TaTlCa2O6 (space group P4/mmm, No. 123); PBE; ΔHf -2.11 eV per atom
TaNbC2 (space group P-6m2); revPBE; ΔHf -0.51 eV per atom